NTa₂ (space group P3̄1m, no. 162), B at an interstitial site (Bᵢ), B pushes one N aside and takes its lattice position, B₂H₆/H₂ atmosphere at 1 bar of each gas, barring compound formation; r2SCAN+rVV10 on rescaled r2SCAN geometries (remark: not checked against measurements; the lowest interstitial has a host atom off its site, which may take a high barrier to reach; in the undisturbed crystal it would dissolve less, bind to vacancies more strongly and perhaps move faster; beyond the dilute limit, so only a formal value); log₁₀ solubility of B (B/host atomic ratio) at 100 °C 5.6; log₁₀ solubility of B (B/host atomic ratio) at 400 °C 5.4; log₁₀ solubility of B (B/host atomic ratio) at 800 °C 5.5